DFT results

crystal	system	functional	remark	forward energy barrier [eV]	reverse barrier [eV]	energy of reaction (final minus initial state) [eV]
trivalent carbon defect bonded to three silicon atoms near the interface of SiO₂ on the polar faces of 4H-SiC	0.8 Å into the 4H-SiC from interface 2, the C face, (000-1), of 4H-SiC against SiO2, total charge 0, reaction: C-H → bare C + H on a nearby anion	r2SCAN	one path at one site in one model; the same calculation in HSE06 missed its lab check	2.66	0.12	2.54